DFT results

| crystal | system | method | remark | C_Q(¹¹⁵In) [MHz] | EFG tensor asymmetry |
|---|---|---|---|---|---|
| InGaZnO₄ (amorphous, low density, 5.53 g/cm³) | In atom (bonded to 5 O at 2.09 to 2.24 Å), melt-quench model no. 2, without defects | r²SCAN | such values missed their lab check, which had only other elements; a learned potential made the glass | -211 | 0.79 |